At the r²SCAN level, F6 Ni1 Pt1 in R3̄ shows a min. optical phonon freq. at Γ (imag. as negative) of 158.4 cm⁻¹.

According to GGA-PBEsol, Na2HPS4 in P1 has a min. optical phonon freq. at Γ (imag. as negative) of 52.67 cm⁻¹, an ε∞ (isotropic average) of 3.855 and a static refractive index n(0) averaged over directions of 1.963.